- Mg8IrAu2 (space group C2/m): DFT (r2SCAN) average QTAIM atomic volume of Mg 7.1 Å³, average QTAIM atomic volume of Ir 57.0 Å³, average QTAIM atomic volume of Au 47.2 Å³
- Cs2SnSe2S (space group C2/m): r2SCAN+rVV10 average QTAIM atomic volume of Cs 40.5 Å³, average QTAIM atomic volume of Sn 20.5 Å³, average QTAIM atomic volume of Se 45.5 Å³, average QTAIM atomic volume of S 36.6 Å³